monoclinic hafnia, Cr-for-Hf substitution, overall spin moment 2 μB when the defect charge is +2, 1 μB when it is +1 | DFT (r2SCAN) (remark: the same atoms are lower as another defect; the spin is unsure; one charge would lose its carrier to a band; such energies were too low in their lab check) | vertical photoluminescence energy for electron capture at charge +2 3.93 eV